Computed values

Compound & Method & Remark & lg(k$_{fwd}$/s⁻¹) at 200 °C & lg(k$_{fwd}$/s⁻¹) at 300 °C & lg(k$_{fwd}$/s⁻¹) at 400 °C & log₁₀(k_−1/s⁻¹), reverse step, per site with θ = 1 for each reacting adsorbate, T = 300 °C \\
\hline
the reaction Zr(N(CH3)2)3* → Zr(N(CH3)2)2* + N(CH3)2* on Al-terminated D023-ZrAl3(110) & harmonic transition-state theory on rev-vdW-DF2 & this method missed its lab check on barriers & 2.6 & 4.4 & 5.6 & -0.2 \\